{"compound": "marcasite-type NiSe2", "space_group": "Pnnm", "system": "Co_Ni, 1 in 8", "method": "PBEsol", "substitutional energy [eV]": -0.25}
{"compound": "CaNi3CuB", "space_group": "P6/mmm", "system": "Co_Cu, 1 in 6", "method": "r²SCAN+rVV10", "substitutional energy [eV]": 0.75}
{"compound": "Tl2Hg3Se4", "space_group": "C2/c", "system": "Mg_Tl, 1 in 8", "method": "LDA", "remark": "doubtful: it includes the strain energy of another functional's geometry", "substitutional energy [eV]": -0.37}
{"compound": "Nb2CuCS2", "space_group": "P3m1", "system": "Sn substituting for Nb (3-fold site), 1 in 8", "method": "r²SCAN+SOC", "substitutional energy [eV]": 5.01}
{"compound": "LaY2In3", "space_group": "P4/mmm", "system": "Ge_In (14-fold site), 1 in 12", "method": "r2SCAN", "substitutional energy [eV]": 0.18}
{"compound": "CV2", "space_group": "P-3m1", "system": "P substituting for C, 1 in 9", "method": "r2SCAN", "substitutional energy [eV]": 1.90}
{"compound": "TiMo3Se8", "space_group": "P-6m2", "system": "I_Se (site 2 of 4), 1 in 24", "method": "rVV10", "substitutional energy [eV]": 1.05}
{"compound": "LaRh2Si2N", "space_group": "I4/mmm", "system": "O_N, 1 in 5", "method": "HSE06", "remark": "doubtful: it includes the strain energy of another functional's geometry", "substitutional energy [eV]": -1.99}
{"compound": "Mg15Sb", "space_group": "P-6m2", "system": "Cu_Mg (site 2 of 5), 1 in 45", "method": "PET-OMat-S (machine-learned potential)", "substitutional energy [eV]": 0.20}
{"compound": "Pb2SSe", "space_group": "Pm", "system": "Br_S (site 2 of 3), 1 in 6", "method": "vdW-DF", "remark": "doubtful: it includes the strain energy of another functional's geometry", "substitutional energy [eV]": -0.01}
{"compound": "alpha-AgAlO2", "system": "Hg_Al, 1 in 7", "method": "rev-vdW-DF2", "remark": "doubtful: it includes the strain energy of another functional's geometry", "substitutional energy [eV]": 9.37}
{"compound": "LaO2", "space_group": "Immm", "system": "Zr substituting for La, 1 in 10", "method": "r2SCAN", "substitutional energy [eV]": 0.99}
{"compound": "LiNbTe2", "space_group": "P63/mmc", "system": "V substituting for Nb, 1 in 8", "method": "r2SCAN", "substitutional energy [eV]": 0.81}
{"compound": "stannite Cu2CdSnS4", "space_group": "I-42m", "system": "Mn substituting for Sn, 1 in 4", "method": "HSE06", "remark": "doubtful: it includes the strain energy of another functional's geometry", "substitutional energy [eV]": 0.56}
{"compound": "Ge3Si5", "space_group": "P-4m2", "system": "P_Si (next to 2 Ge and 2 Si), 1 in 20", "method": "r2SCAN", "substitutional energy [eV]": 0.42}
{"compound": "Ca2MgZn4Al3", "space_group": "C222", "system": "Si_Al (5-fold site), 1 in 9", "method": "PET-OMat-S (machine-learned potential)", "substitutional energy [eV]": -0.28}
{"compound": "Y2Si2O7", "space_group": "P21/m", "system": "Nb substituting for Si (site 2 of 2), 1 in 8", "method": "LDA", "remark": "doubtful: it includes the strain energy of another functional's geometry", "substitutional energy [eV]": 2.90}
{"compound": "NaLiPo", "space_group": "P4/nmm", "system": "Zn_Li, 1 in 8", "method": "r2SCAN", "substitutional energy [eV]": 2.36}
{"compound": "Ba2CaPt7Al2", "space_group": "C2/m", "system": "Cd substituting for Al, 1 in 6", "method": "optB88-vdW", "remark": "doubtful: it includes the strain energy of another functional's geometry", "substitutional energy [eV]": 2.31}
{"compound": "Sr5Al5Sn", "space_group": "P-6m2", "system": "Hg_Al (3-fold site), 1 in 20", "method": "optB88-vdW", "remark": "doubtful: it includes the strain energy of another functional's geometry", "substitutional energy [eV]": -0.10}
{"compound": "BaNi2Cu3", "space_group": "Cmcm", "system": "Mn_Ni, 1 in 8", "method": "PBEsol", "substitutional energy [eV]": 0.51}
{"compound": "BaNiO3", "space_group": "P63mc", "system": "Rb substituting for Ba, 1 in 6", "method": "PET-MAD-S 1.6+D3(BJ) (machine-learned potential)", "remark": "doubtful", "substitutional energy [eV]": 4.34}
{"compound": "La2SiO5", "space_group": "P21/c", "system": "Ti substituting for La (8-fold site), 1 in 8", "method": "r2SCAN", "substitutional energy [eV]": 3.89}
{"compound": "Mg5Sc3", "space_group": "Cmmm", "system": "Zr_Sc (14-fold site), 1 in 12", "method": "PBEsol", "substitutional energy [eV]": 0.34}
{"compound": "Ga2Al3N4P", "space_group": "I-4m2", "system": "C_N (next to 4 Al), 1 in 20", "method": "r²SCAN+D3(BJ)-ATM", "substitutional energy [eV]": 3.14}
{"compound": "TaMoIr2Co4", "space_group": "Amm2", "system": "Cr_Mo, 1 in 4", "method": "r2SCAN", "remark": "doubtful", "substitutional energy [eV]": 0.58}
{"compound": "BaCoGa4", "space_group": "Pmma", "system": "Cu_Co, 1 in 4", "method": "MACE-MPA-0 (machine-learned potential)", "substitutional energy [eV]": 0.45}
{"compound": "Ag3SbTe4", "space_group": "Pmn21", "system": "Sn substituting for Sb, 1 in 4", "method": "r2SCAN", "substitutional energy [eV]": -0.65}
{"compound": "1T-TiS2", "system": "Au_Ti, 1 in 9", "method": "rev-vdW-DF2", "remark": "doubtful: it includes the strain energy of another functional's geometry", "substitutional energy [eV]": 5.46}
{"compound": "HfTa4VC4", "space_group": "P2/m", "system": "S_C (next to 2 Hf, 3 Ta and 1 V), 1 in 16", "method": "PBEsol", "substitutional energy [eV]": 1.08}
{"compound": "Zr3O", "space_group": "R-3c", "system": "Co_Zr, 1 in 24", "method": "PBEsol", "substitutional energy [eV]": 2.10}
{"compound": "Na3InP2O8", "space_group": "C2/m", "system": "N_O (site 3 of 3), 1 in 24", "method": "r2SCAN", "substitutional energy [eV]": 5.01}